Task: estimate the r2SCAN+rVV10 result for monoclinic CoRu8Mo5 in Cm, no. 8.
Answer: density of states within about 0.4 eV of the Fermi energy 0.951 states/eV per atom

Q: What does r2SCAN+D3(BJ) give for Se-site As (site 1 of 7) in monoclinic Ga3In5TeSe7 in Pm, no. 6 (dopant: As, 14.3%)?
A: The per-atom volume change ΔV/V0 is -0.795 %.

Q: What does r2SCAN give for NiPdAuZn3 in I4/mmm (remark: doubtful: the cell and its end members may not have kept one structure)?
A: The E_mix (ref. NiAu2Zn3 and NiPd2Zn3, both P4/mmm) is -4.134 meV/atom.

Task: estimate the optB88-vdW result for Sc-site Lu in rhombohedral Sc3C2 in R-3c, no. 167 (1 in every 18 substituted) (remark: doubtful: it includes the strain energy of another functional's geometry).
Answer: substitution energy E_sub 0.31 eV

Q: What does HSE06 give for MgSc2Mn in P4/mmm (remark: doubtful: it includes the strain energy of another functional's geometry)?
A: The heat of formation is 0.15 eV atom⁻¹.

Task: estimate the PET-MAD-S 1.6 (machine-learned potential) result for monoclinic Hg2Ag2Pd3 in C2/c, no. 15.
Answer: ΘD (elastic) 201.8 K

Q: What does PBEsol give for Ga-site Zn in monoclinic GaSi3C3N in Pm, no. 6 (1 in every 4 substituted) (remark: doubtful)?
A: The net spin magnetic moment per cell is 0.429 μB and the maximum site-projected spin moment is 0.079 μB.

Q: What does HSE06 give for the (110) surface of MgYPdAu in F-43m (11.9 Å film)?
A: The density of states within about 0.2 eV of the Fermi energy is 0.547 states/eV per atom.

Q: What does r2SCAN+rVV10 give for ScNbSi in P4/nmm?
A: The density of states within about 0.2 eV of the Fermi energy is 0.922 states/eV per atom.

Q: What does r2SCAN give for monoclinic Bi3Pd8P in Cm, no. 8?
A: The atomic volume is 18.1 Å³/atom.

Task: estimate the HSE06 result for trigonal Zn3S2Te (11-20) in P3m1, no. 156 (4.0 Å thick layer).
Answer: average nearest-neighbor distance 2.316 angstrom, vertical distance between the film's topmost and bottommost nuclei 2.951 angstrom and minimum interatomic distance 2.257 angstrom

Q: What does r2SCAN+D3(BJ) give for a neutral interstitial O atom in rhombohedral CuYF6 in R-3, no. 148 (32 atoms/cell)?
A: The net spin magnetic moment per cell is 8 μB and the maximum site-projected spin moment is 1.266 μB.

Q: What does PET-OMAD-S+D3(BJ) (machine-learned potential) give for tetragonal Al2S2Te in I41md, no. 109?
A: The atomic volume is 23.4 Å³/atom.

Q: What does LDA give for tetragonal Ag3Zr4 (100) in I4/mmm, no. 139 (8.4 Å thick layer)?
A: The density of states within about 0.2 eV of the Fermi energy is 1.116 states/eV per atom.

Q: What does r2SCAN give for Nb-site Ti in delta′-NbN in P63/mmc, no. 194 (1 in every 18 substituted)?
A: The cell parameter a is 2.968 angstrom, the unit-cell parameter c is 5.552 angstrom, the average of the 6 shortest interatomic distances from the doping site is 2.196 angstrom and the per-atom volume change ΔV/V0 is -0.606 %.

Q: What does r2SCAN+rVV10 give for Nb-site Ti in tetragonal Rh2Ru4NbTa in P4/mmm, no. 123 (1 in every 4 substituted) (remark: doubtful: it includes the strain energy of another functional's geometry)?
A: The substitution energy E_sub is -0.31 eV.

Task: estimate the PBEsol result for hexagonal InAgSr (10-10) in P-62m, no. 189 (6.7 Å thick layer) (remark: doubtful).
Answer: density of states within about 0.2 eV of the Fermi energy 0.588 states/eV per atom

Q: What does r2SCAN+rVV10 give for monoclinic ZrMg2O4 in C2/m, no. 12?
A: The electron effective mass m* is 0.77 mₑ.

Q: What does MS-B86bl give for neutral Pt on the Pd site (site 2 of 5) in tetragonal Bi3Pd12Pt in P4/mmm, no. 123 (32 atoms/cell)?
A: The density of states within about 0.4 eV of the Fermi energy is 0.794 states/eV per atom.

Q: What does LDA give for hexagonal Al2Pt3Ca in P6/mmm, no. 191?
A: The atomic volume is 17.1 Å³/atom.

Q: What does MACE-MPA-0 (machine-learned potential) give for Al6N5As in P31m?
A: The modulus of rigidity (Hill average) is 82.53 GPa, the Young's modulus E in the Hill approximation is 212.9 GPa, the single-crystal elastic constant C11 is 288.7 GPa, the single-crystal elastic constant C12 is 132.0 GPa, the single-crystal elastic constant C13 is 94.49 GPa and the single-crystal elastic constant C33 is 302.2 GPa.

Q: What does PBEsol give for MnRhNiAl in F-43m?
A: The atomic volume is 12.6 Å³/atom.

Q: What does r2SCAN give for orthorhombic Au2Pd2Ni3La2 in Fmm2, no. 42?
A: The computed Eg is 0.00 eV.

Q: What does PBEsol give for monoclinic BiLaO2Te in P21/m, no. 11?
A: The heat of formation is -1.98 eV atom⁻¹.